Simulation summary

[HSE06 hybrid DFT] rhombohedral AuTaBr6 [#148]: electron effective mass = 0.69 mₑ
[r2SCAN meta-GGA] monoclinic BaTi2O5 [#12], pressurized to 4 GPa: electron effective mass = 0.90 mₑ
[DFT (PBEsol)] trigonal Cd2MgSe2Te [#156]: electron effective mass = 0.08 mₑ
[r2SCAN meta-GGA] monoclinic SnNb2O6 [#15], under uniaxial strain of -3.6% in the [100] direction (remark: doubtful): electron effective mass = 1.51 mₑ
[DFT (PBEsol)] orthorhombic Rb2MnBr4 [#69], under uniaxial strain of -2% in the [001] direction (remark: doubtful): electron effective mass = 4.72 mₑ
[r2SCAN+D3(BJ)] rhombohedral LaH2Br [#166]: electron effective mass = 2.42 mₑ
[r2SCAN meta-GGA] Ba4SbI5 [Immm], on the lattice of Ba4AsI5: electron effective mass = 0.44 mₑ
[DFT-LDA] Bi2CN2O2 [P63/mmc] (remark: doubtful): electron effective mass = 0.67 mₑ
[r2SCAN meta-GGA] rhombohedral Al4BNP4 [#160] (remark: doubtful): electron effective mass = 0.28 mₑ
[MS-B86bl] MgHgZnTe3 [Imm2], +3.6% shear strain between [010] and [001]: electron effective mass = 0.08 mₑ
[r2SCAN meta-GGA] rhombohedral Pb3HgSe2Te2 [#166]: electron effective mass = 0.18 mₑ
[r2SCAN meta-GGA] cubic Rb3TaTe4 [#217], (001) in-plane biaxial strain of +3.6%, no out-of-plane cell relaxation: electron effective mass = 0.86 mₑ